Calculated properties

LDA predicts that Ag1 Cd1 K1 S1 Se1 (No. 2) (remark: doubtful: it includes the strain energy of another functional's geometry) has an energy of mixing from KAgCdSe2 and KAgCdS2 in the P2/c structure of -0.374 meV/atom.
PBEsol predicts that K2Ag2Cd2Se3S (P1) (remark: doubtful: the cell and its end members may not have kept one structure) has an energy of mixing from KAgCdSe2 and KAgCdS2 in the P2/c structure of 1.031 meV/atom.